First-principles data

PBEsol ΔSCF on r2SCAN geometries predicts that a Hg-on-In substitution (Hg(In)) in cubic indium phosphide [No. 216] (charge -1, atom: P with 3 In at 2.53 Å and 1 Hg at 2.54 Å, 2.5 Å from the defect) (remark: such values missed their lab check, which had only other elements; one k-point can split like atoms by about 0.3 eV) has a P 2p XPS chemical shift relative to the defect-free host of -0.39 eV.

HSE06 ΔSCF on r2SCAN geometries predicts that Sb on Ga's site in zinc-blende GaP [F-43m] (charge 0, atom: P with 3 Ga at 2.39 Å and 1 Sb at 2.61 Å, 2.6 Å from the defect) (remark: such values missed their lab check, which had only other elements; one k-point can split like atoms by about 0.3 eV) has a P 2p XPS chemical shift relative to the defect-free host of 0.35 eV.